{"formula": "diamond cubic Si", "sg": "Fd-3m", "case": "S on Si's site next to interstitial F, in its lowest form at each charge", "xc": "HSE", "relaxation volume in charge state +1 with the Fermi level at the valence band maximum [Å^3]": 11.3, "relaxation volume in charge state +1 with the Fermi level at the conduction band minimum [Å^3]": 8.5, "gradient of formation energy against tensile biaxial strain, (001) plane, charge +1, p-type limit (EF at VBM) [meV/%]": -87, "lowest slope of formation energy vs. tensile strain among defect orientations, uniaxial stress along [110], charge +1, Fermi level at the valence band maximum [meV/%]": -112, "formation energy change per unit tensile strain under [110] uniaxial stress, highest value over orientations, q = +1, EF at the valence band maximum [meV/%]": 31}